Computed values

Task: estimate the DFT (LDA) result for a (100)-cut slab of ordered In0.5Ga0.5N (film thickness ca. 8 Å, Miller–Bravais indices {11-20} in the hexagonal parent, Sc substitution at the outermost In positions).
Answer: electron affinity 3.5 eV

Task: estimate the DFT-PBEsol result for the (010) surface of ZrTi2SiO8 (Cmmm) (9.7 Å film).
Answer: electron affinity 5.6 eV

Task: estimate the DFT-HSE06 result for a (111) slab of ceria (CeO2) (12.5 Å slab).
Answer: electron affinity 3.7 eV
In experiments on CeO2 (Fm-3m), the electron affinity is 4 eV (from conduction band minimum versus vacuum).

Q: What does rVV10 give for a 2D form of cobalt(III) chloride (P-31m) (1L nanosheet)?
A: The electron affinity is 5.6 eV.

Q: What does DFT-HSE06 give for the (100) Al2In3P2As3 surface (Imm2) (4.1 Å slab)?
A: The electron affinity is 3.4 eV.

Task: estimate the DFT-HSE06 result for the (001) surface of RbO3 (P21/c) (3.7 Å film).
Answer: electron affinity 4.0 eV

Task: estimate the HSE12 result for the (10-10) Zn2Cd3MgS6 surface (P31m) (6.0 Å slab).
Answer: electron affinity 3.3 eV

Q: What does TM give for a 2D form of VTeSe4?
A: The electron affinity is 4.8 eV.

Task: estimate the HISS result for the (100) InCaO2Cl surface (C2/m) (21.6 Å slab).
Answer: electron affinity 3.7 eV

Task: estimate the vdW-DF3-opt1 result for a neutral Si vacancy (site 2 of 2) in a sheet of SiAs2 (48-atom cell).
Answer: electron affinity 5.0 eV

Task: estimate the SOGGA result for a (110)-cut slab of strontium pyrovanadate (around 12 Å in thickness, indices relative to the ordered structure's axes, outermost O exchanged for Se).
Answer: electron affinity 4.1 eV

Q: What does DFT-PBEsol give for the (100) InZnNO surface (Pca2_1) (11.7 Å slab)?
A: The electron affinity is 5.0 eV.

Task: estimate the DFT-HSE06 result for the (11-20) ZnCs4As2 surface (R-3m) (6.2 Å slab).
Answer: electron affinity 1.0 eV

Task: estimate the r2SCAN+D3(BJ) result for a 2D form of tellurobismuthite (bismuth telluride) (1L nanosheet).
Answer: electron affinity 4.3 eV
Experiment gives Bi2Te3 (R-3m) an electron affinity of 5.2 eV.

Task: estimate the HSE12 result for a (100) film of MgZn3O4 (about 11 Å thick, with Cd for the outermost Zn).
Answer: electron affinity 2.1 eV

Q: What does DFT-r2SCAN give for a substitutional Br impurity at the Se site (next to 1 Mo and 2 Re) in a sheet of ReMoTaSe6 (substituted fraction x = 1/18) (remark: doubtful)?
A: The electron affinity is 4.2 eV.

Q: What does HSE12s+SOC give for the (110) surface of Ga2AsBi (I-42d) (6.4 Å film)?
A: The electron affinity is 4.4 eV.

Q: What does HISS give for the (11-20) Sr2CN2F2 surface (P-3m1) (4.0 Å slab)?
A: The electron affinity is 1.1 eV.

Task: estimate the DFT-r2SCAN result for the (010) Ga2HgSe2 surface (C2/m) (3.7 Å slab).
Answer: electron affinity 3.8 eV

Task: estimate the HSEsol result for the (11-20) MoZnN2 surface (P6_3mc) (4.3 Å slab).
Answer: electron affinity 4.5 eV

Task: estimate the HISS result for the (010) AlGaSc2N4 surface (C2/m) (6.1 Å slab).
Answer: electron affinity 1.9 eV

Q: What does DFT-r2SCAN give for the (11-20) SnHgSr surface (P6_3mc) (4.9 Å slab)?
A: The electron affinity is 3.0 eV.

Task: estimate the HISS+SOC result for the (001) surface of Sr2Pb (Pnma) (20.2 Å film) (remark: doubtful: the k-points may have missed a band edge, or a crossing of bands).
Answer: electron affinity 2.6 eV

Q: What does DFT-r2SCAN give for the (11-20) surface of KZnSb (P63/mmc) (9.0 Å film)?
A: The electron affinity is 2.5 eV.

Q: What does r2SCAN+D3(BJ) give for a sheet of Hf2TiS4Se2 (C2/m) (1 layer)?
A: The electron affinity is 5.5 eV.

Task: estimate the DFT (LDA) result for the (100) La2SbTe3 surface (P4/nmm) (8.8 Å slab).
Answer: electron affinity 4.6 eV

Task: estimate the BEEF-vdW result for the (110) TiSc4O4Se4 surface (C2/m) (10.1 Å slab).
Answer: electron affinity 5.3 eV

Task: estimate the r2SCAN+D4 result for the (100) Al2InP2As surface (I-4m2) (4.0 Å slab).
Answer: electron affinity 3.5 eV

Task: estimate the HSE12 result for the (100) Y2MgBaO5 surface (Immm) (7.5 Å slab).
Answer: electron affinity 1.2 eV

Q: What does DFT (LDA) give for a 2D form of Ge2SnF8 (C2/m) (1L nanosheet)?
A: The electron affinity is 3.9 eV.

Q: What does DFT-r2SCAN give for a neutral S vacancy (site 1 of 2) in a sheet of HfTiSnS6 (36-atom cell)?
A: The electron affinity is 5.6 eV.

Task: estimate the HISS result for a 2D form of ScBr2I (C2/m) (2-layer stack).
Answer: electron affinity 3.6 eV